Calculated properties

r2SCAN run on Si DB (three C back bonds) with the DB atom replaced by B near the interface of SiO2 on the (0001) and (000-1) faces of 4H-SiC, 4H-SiC(0001) Si-face/SiO2, interface no. 1, 0.8 Å on the semiconductor side (remark: one site in one model; shallow levels aren't counted) finished: stable charge state q for all Fermi levels in the 4H-SiC gap = 0.00 e